amorphous oxide with a metal composition of In:Ga:Zn = 1:1:2, nearest metal to an H on metal at an O vacancy holding one H (charge -1; with two electrons trapped on metals)
functional: LAK ΔSCF on r²SCAN geometries
remark: not checked against measurements; a learned potential made the glass; most sites may ionize in a larger cell; some sites include a lasting rearrangement of the glass; most sites are probably less stable than at charge +1
1σ scatter in ΔEB(Ga 2p) over 10 sites where the atom is Ga: 0.24 eV